DFT results

Crystal & Symmetry & System & Functional & Remark & Result \\
\hline
Ir & Fm$\bar{3}$m, cubic & freestanding 1.09-nm-thick (110)-oriented thin film, thickness: 8 atomic layers, top-side adsorbate: ordered Cl at 9.5 atoms/nm², temperature: 300 K, transport direction: [001] & RPBE on rescaled r²SCAN geometries & not checked against measurements; functionals differ widely on its moments; the adsorbed atoms are so close that they probably repel and overlap & width-normalized ballistic conductance 15.2 G₀/nm; ballistic conductance per unit cross-sectional area 1.07 ×10¹⁵ S/m²; (G$_{bal}$/A)/(G$_{bal}$/A)_bulk 0.532; conductivity relative to bulk at the same constant relaxation time 0.247 \\
two-atom system of uncharged Cr and Rh in free space & - & ΔE = E$_{pair}$ − ΣE_atom, lowest electronic state identified & scalar-relativistic Hartree-Fock & not checked against measurements & V(r = 1.2 Å) 42.82 eV; V(r = 1.3 Å) 27.45 eV; V(r = 1.4 Å) 18.36 eV; V(r = 1.5 Å) 12.69 eV; V(r = 1.6 Å) 8.973 eV; V(r = 1.8 Å) 4.795 eV \\
amorphous In-Ga-Zn oxide (In:Ga:Zn = 3:1:2) & - & O atom (neighbours Zn at 1.93 Å (which has 5 O), In at 2.10 Å (6 O), In at 2.16 Å (5 O), In at 2.21 Å (5 O)), defect-free, quenched sample 3 & HSE06 ΔSCF on r²SCAN geometries & not checked against measurements; a learned potential made the glass & oxygen 1s core-level binding energy minus its mean value in the film without defects -0.31 eV \\
β-Si$_{3}$N$_{4}$(0001) with NH$_{2}$ and NH coverages of 6.0 and 6.0 nm⁻² & - & etch step (*N)2(*NH)GeF + H2O(g) → (*N)2GeF(OH)···*NH2 (H2O adding across the Ge-N back bond (to *NH); Ge in place of the reacting Si atom), 1.50 nm² slab model & transition-state theory on HSE06-D3(BJ)//r²SCAN+rVV10 & r2SCAN+rVV10 missed its lab check on barriers & log₁₀ of the barrier-crossing rate (s⁻¹ per free site) from the gas phase at 25 °C and 1 Torr -14.7; log₁₀ of the barrier-crossing rate (s⁻¹ per free site) from the gas phase at 250 °C and 1 Torr -7.7; log₁₀ of the barrier-crossing rate (s⁻¹ per free site) from the gas phase at 600 °C and 1 Torr -3.9; common logarithm of the rate coefficient in s⁻¹ for crossing the barrier from the adsorbed state at 25 °C -11.7; common logarithm of the rate coefficient in s⁻¹ for crossing the barrier from the adsorbed state at 250 °C -2.0; common logarithm of the rate coefficient in s⁻¹ for crossing the barrier from the adsorbed state at 600 °C 3.2 \\
gas-phase dissociation SiMe3F → SiMe2F + CH3 & - & - & ωB97M-V//ωB97X-D3(BJ) & not checked against measurements & BDE at 0 K 4.13 eV \\
reaction of adsorbed NH$_{3}$ with adsorbed Cl to give adsorbed NH$_{2}$ and adsorbed HCl on Mo(110) pre-covered with 8.9 Cl atoms per nm² & - & lateral cell area: 1.12 nm² & RPBE//rev-vdW-DF2 & the barrier may be too high, as the path starts above the reactants' lowest state; the layer rearranges into a higher form than its reference, and a lower one may exist; it binds differently on the clean surface; the clean surface's value is doubtful & coverage-induced shift of the transition-state energy from its clean-surface value, both relative to the gas phase 1.91 eV \\
*AlH$_{3}$ → *AlH$_{2}$ + *H over Rh(111) & - & - & r²SCAN+rVV10//rev-vdW-DF2 & this method puts whole depositions too far uphill; a bond is so stretched that an adsorbate may be little more than its pieces; the slab's lower magnetic state isn't used & reaction energy at infinite separation of the adsorbed species -0.04 eV \\
amorphous 5:1:6 indium-gallium-zinc oxide & - & Zn atom (bonded to 4 O; 3.58 Å from the defect) at an O vacancy holding one H (charge -1; as H on metal; the missing O was bonded to 1 In, 1 Ga and 2 Zn; nearest metals Zn at 2.0 Å, In at 2.1 Å, Zn at 2.3 Å, Ga at 2.4 Å and Zn at 2.9 Å) & LAK on r²SCAN geometries & such values missed their lab check; a learned potential made the glass; it may ionize in a larger cell; metals trap two of the electrons, and in HSE06 such forms are almost never as stable as charge +1; the sign means little, as η is near 1 & nuclear quadrupole coupling constant C_Q of ⁶⁷Zn 10.3 MHz \\